{"formula": "cubic perovskite strontium zirconate", "xc": "HSE06@PBE", "calculated band gap [eV]": 5.24}
{"formula": "RbVCl3", "sg": "P63/mmc", "case": "(0001) biaxial strain, ε = +0.75%", "xc": "PBE", "calculated band gap [eV]": 0.44}